DFT results

When chalcopyrite CuGaSe2 (I-42d) (-1% uniaxial strain along [001]) is calculated with GLLB-SC, the computed lowest direct bandgap is 1.036 eV. In the lab, unstrained CuGaSe2 (I-42d) shows a band gap of 1.68 eV (bulk). We ran PBE0@PBE on LiAgF4 (P21/c) (+4.5% uniaxial strain along [100], other dimensions held) and found that its computed lowest direct bandgap is 4.562 eV.